Ar impurity at the bcc Mo Σ7 (321)[-111] symmetric tilt GB, areal solute density 1/0.93 nm⁻²; RPBE (remark: only its sign in r2SCAN was checked against measurements); Rice-Wang change in the work of separation per solute atom (negative if embrittling) (solute at its most stable site on either fracture surface): -6.40 eV